Computed values

Within r2SCAN + spin-orbit coupling, holes in AgMg2InS4 [I-42m] is found to have a Seebeck coefficient S at T = 900 K and doping concentration 1e+18 cm⁻³ of 834 μV/K, a Seebeck coefficient S at T = 900 K and doping concentration 1e+19 cm⁻³ of 636 μV/K, a Seebeck coefficient S at T = 900 K and doping concentration 1e+20 cm⁻³ of 438 μV/K and a Seebeck coefficient S at T = 900 K and doping concentration 1e+21 cm⁻³ of 241 μV/K.
Ti4GeSi3 [P21/m] was studied in r²SCAN, where its per-axis rms displacement of Ti atoms from equilibrium at 0 K equals 0.040 Å, its per-axis rms displacement of Ge atoms from equilibrium at 0 K equals 0.036 Å and its per-axis rms displacement of Si atoms from equilibrium at 0 K equals 0.045 Å.
alpha-MoSi2 [I4/mmm] was studied in HSE06 + spin-orbit coupling, where its intrinsic conductivity normalised by the relaxation time τ at 300 K equals 93 ×10¹⁸ per Ω m s, its intrinsic conductivity normalised by the relaxation time τ at 600 K equals 94 ×10¹⁸ per Ω m s and its intrinsic conductivity normalised by the relaxation time τ at 900 K equals 94 ×10¹⁸ per Ω m s.
Holes in Sr3SbN [P63/mmc] was studied in r2SCAN + spin-orbit coupling, where its (PF/τ)_max (300 K) equals 2.8 ×10¹⁰ W/(m K² s), its (PF/τ)_max (600 K) equals 8.5 ×10¹⁰ W/(m K² s) and its (PF/τ)_max (900 K) equals 16 ×10¹⁰ W/(m K² s).
Within r²SCAN, strontium ye'elimite (Sr4Al6O12(SO4)) [I-43m] (remark: has imaginary modes) is found to have a minimum phonon frequency (negative if imaginary) of -62 cm^-1, a maximum phonon frequency of 1155 cm^-1 and a maximum longitudinal phonon frequency at the Gamma point of 1155 cm^-1.
When ZnS (zincblende, F-43m) is measured, the zone-centre LO phonon is 43.2 meV (4 K). 15R-ZnS [R3m] was studied in r²SCAN, where its frequency of the highest polar LO mode equals 343 cm^-1.
The Y 3d core level of YSc2Fe [P21/m] (reference: yttrium, in space group 194) was studied in r²SCAN, where its binding energy with respect to EF equals 155.58 eV, its XPS chemical shift equals -0.22 eV, its initial-state component of the XPS chemical shift equals -0.34 eV and its screening contribution to the core-level shift equals 0.12 eV.
Sr2YCu2GaO7 [Ima2] (at 600 K) was studied in r²SCAN, where its cubic-to-harmonic force ratio in percent at classical thermal displacements equals 26, its 4ph percentage of the scattering rate of heat-carrying modes equals 15 and its Wigner coherence term as a percentage of total κL equals 40.
Within r²SCAN, cadmium tin diphosphide chalcopyrite is found to have a fixed-lattice dE_CBM/dT at 300 K of -0.13 meV/K, a ZPR_c at fixed lattice constants of -21 meV and a CBM renormalization at 300 K without thermal expansion of -49 meV.
Cd4OS3 [Pmn21] was studied in r²SCAN, where its vibrational Helmholtz energy A_vib at 50 K equals 35 meV/atom, its vibrational Helmholtz energy A_vib at 100 K equals 29 meV/atom, its vibrational Helmholtz energy A_vib at 200 K equals 9 meV/atom, its vibrational Helmholtz energy A_vib at 298 K equals -22 meV/atom, its vibrational Helmholtz energy A_vib at 600 K equals -159 meV/atom and its vibrational Helmholtz energy A_vib at 1000 K equals -400 meV/atom.
Within r2SCAN + spin-orbit coupling, Cu2ZnGeTe2S2 [C2] (remark: The undoped crystal's own electrons and holes change the coefficient by 10 μV/K or more up to 10¹⁹ per cm³ at 600 K and up to 10²⁰ at 900 K, and the second set's often at heavier doping and lower temperature too. Those values, of which some even have their sign reversed, hang on the gap, and on giving electrons and holes the same relaxation time. r2SCAN usually makes a gap too narrow. HSE06 gives these bands a gap of 0.93 eV) is found to have an intrinsic conductivity normalised by the relaxation time τ at 300 K of 0.0024 ×10¹⁸ per Ω m s, an intrinsic conductivity normalised by the relaxation time τ at 600 K of 0.20 ×10¹⁸ per Ω m s and an intrinsic conductivity normalised by the relaxation time τ at 900 K of 1.2 ×10¹⁸ per Ω m s.
Within HSE06 + spin-orbit coupling, AgGa2AsSe2 [I-4m2] is found to have an undoped Seebeck coefficient at 600 K in the density-of-states scattering model of -713 μV/K and an undoped Seebeck coefficient at 900 K in the density-of-states scattering model of -468 μV/K.
HoAuAl [Pnma] was studied in r²SCAN, where its root-mean-square Fermi velocity equals 0.44 ×10⁶ m/s, its logarithmic moment ωln of the Eliashberg function equals 12 meV, its λ-weighted rms phonon frequency √⟨ω²⟩ equals 16 meV, its λ⟨(ħω)²⟩ equals 140 meV², its median phonon energy weighted by α²F(ω)/ω equals 10 meV and its highest phonon energy ħω_max equals 38 meV.
Within r2SCAN and r2SCAN+rVV10, In2SiTe [I-42d] is found to have an optical dielectric constant of 11.8, a lattice contribution to the static dielectric constant of 3.17, a refr. index of 3.44, a birefringence of 0.010, a sub-gap reflectivity R of 0.302 and an αe of 23.5 Å³ per formula unit.
N-type conduction in SrAgAs [P63/mmc] was studied in HSE06 + spin-orbit coupling, where its Seebeck coefficient S at T = 600 K and doping concentration 1e+18 cm⁻³ equals -236 μV/K, its Seebeck coefficient S at T = 600 K and doping concentration 1e+19 cm⁻³ equals -105 μV/K and its Seebeck coefficient S at T = 600 K and doping concentration 1e+20 cm⁻³ equals -113 μV/K.
Within HSE06 + spin-orbit coupling, n-type conduction in Hg4Te3Se [Pmn21] is found to have a (PF/τ)_max (300 K) of 0.80 ×10¹⁰ W/(m K² s), a (PF/τ)_max (600 K) of 2.1 ×10¹⁰ W/(m K² s) and a (PF/τ)_max (900 K) of 4.0 ×10¹⁰ W/(m K² s).
Within r2SCAN + spin-orbit coupling, holes in Ba3Sb2O [Pbam] (remark: The undoped crystal's own electrons and holes change the coefficient by 10 μV/K or more up to 10¹⁸ per cm³ at 600 K and up to 10¹⁹ at 900 K, and the second set's often at heavier doping and lower temperature too. Those values, of which some even have their sign reversed, hang on the gap, and on giving electrons and holes the same relaxation time. r2SCAN usually makes a gap too narrow. HSE06 gives these bands a gap of 0.90 eV) is found to have a (PF/τ)_max (300 K) of 7.8 ×10¹⁰ W/(m K² s), a (PF/τ)_max (600 K) of 16 ×10¹⁰ W/(m K² s) and a (PF/τ)_max (900 K) of 22 ×10¹⁰ W/(m K² s).
Within r²SCAN, Ca3InN3 [Cmcm] (remark: without LO-TO splitting) is found to have a maximum zone-center phonon frequency (no LO-TO splitting) of 590 cm^-1.
TlSe-type thallium indium telluride was studied in r2SCAN+rVV10, where its per-axis rms displacement of Tl atoms from equilibrium at 0 K equals 0.051 Å, its per-axis rms displacement of In atoms from equilibrium at 0 K equals 0.044 Å and its per-axis rms displacement of Te atoms from equilibrium at 0 K equals 0.044 Å.
Ge(SO4)2 [R3] was studied in HSE, where its optical dielectric constant equals 2.66, its refr. index equals 1.63, its birefringence equals 0.015, its sub-gap reflectivity R equals 0.057 and its αe equals 11.3 Å³ per formula unit.
Sc2GeAs [Cmcm] was studied in r²SCAN, where its Tc (μ* = 0.10) equals 0.00 K and its Tc (μ* = 0.16) equals 0.00 K.
Within r²SCAN, LaRhIrO6 [P-31c] (at 300 K) is found to have a κL along a of 5.4 W/m·K, a κ_lat (b axis) of 5.4 W/m·K and a LTC along the c-axis of 4.2 W/m·K.
Electrons in Sr4HfTi3O12 [Cmmm] was studied in r2SCAN + spin-orbit coupling, where its Seebeck coefficient S at T = 900 K and doping concentration 1e+18 cm⁻³ equals -645 μV/K, its Seebeck coefficient S at T = 900 K and doping concentration 1e+19 cm⁻³ equals -447 μV/K, its Seebeck coefficient S at T = 900 K and doping concentration 1e+20 cm⁻³ equals -253 μV/K and its Seebeck coefficient S at T = 900 K and doping concentration 1e+21 cm⁻³ equals -114 μV/K.
Within r²SCAN, potassium erbium bis(sulfate) [P21/c] is found to have a r.m.s. amplitude of vibration of potassium parallel to the a axis at 298 K of 0.157 Å, an rms vibrational amplitude of K in the b direction at 298 K of 0.114 Å, a square root of the c-axis mean-square displacement (MSD) of K at 298 K of 0.170 Å, a r.m.s. amplitude of vibration of erbium parallel to the a axis at 298 K of 0.077 Å, an rms vibrational amplitude of Er in the b direction at 298 K of 0.083 Å and a square root of the c-axis mean-square displacement (MSD) of Er at 298 K of 0.079 Å.
aluminum trifluoride [Im-3] was studied in r²SCAN, where its vibrational Helmholtz energy A_vib at 50 K equals 72 meV/atom, its vibrational Helmholtz energy A_vib at 100 K equals 71 meV/atom, its vibrational Helmholtz energy A_vib at 200 K equals 64 meV/atom, its vibrational Helmholtz energy A_vib at 298 K equals 50 meV/atom, its vibrational Helmholtz energy A_vib at 600 K equals -27 meV/atom and its vibrational Helmholtz energy A_vib at 1000 K equals -184 meV/atom.
YPt2Si2 [P4/nmm] was studied in r²SCAN, where its average phonon frequency of the Y atoms equals 130 cm^-1, its average phonon frequency of the Pt atoms equals 104 cm^-1 and its average phonon frequency of the Si atoms equals 309 cm^-1.
Within HSE06 + spin-orbit coupling, n-type conduction in Sr5Bi3F [I4/mcm] is found to have a (PF/τ)_max (300 K) of 7.9 ×10¹⁰ W/(m K² s), a (PF/τ)_max (600 K) of 18 ×10¹⁰ W/(m K² s) and a (PF/τ)_max (900 K) of 25 ×10¹⁰ W/(m K² s).
Within HSE, holes in zircon dysprosium orthovanadate is found to have a Seebeck coefficient S at T = 900 K and doping concentration 1e+18 cm⁻³ of 876 μV/K, a Seebeck coefficient S at T = 900 K and doping concentration 1e+19 cm⁻³ of 678 μV/K, a Seebeck coefficient S at T = 900 K and doping concentration 1e+20 cm⁻³ of 479 μV/K and a Seebeck coefficient S at T = 900 K and doping concentration 1e+21 cm⁻³ of 284 μV/K.
Within r²SCAN, Ca3(BO3)P [P63/mmc] (at 600 K) is found to have a κL along a of 1.8 W/m·K, a κ_lat (b axis) of 1.8 W/m·K and a LTC along the c-axis of 1.8 W/m·K.
FeGeS [P21/c] was studied in r²SCAN, where its optical dielectric constant equals 21.1, its lattice contribution to the static dielectric constant equals 12.7, its refr. index equals 4.59, its birefringence equals 0.408, its sub-gap reflectivity R equals 0.413 and its αe equals 8.72 Å³ per formula unit.
Cu2ZnSiTeSe3 [Cm] (at 600 K) was studied in r²SCAN, where its wavenumber below which modes carry 50% of the heat in a polycrystal with 100 nm grains equals 40 cm^-1 and its wavenumber below which modes carry 90% of the heat in a polycrystal with 100 nm grains equals 86 cm^-1.
Within r²SCAN, Cs2HfGe3O9 [P63/m] is found to have an energy above the convex hull of 0.0 meV/atom, a crystal binding energy relative to isolated atoms of 5.34 eV atom⁻¹, a density of 5.35 g/cm³ and a ΔEf with SOC of -2.342 eV atom⁻¹.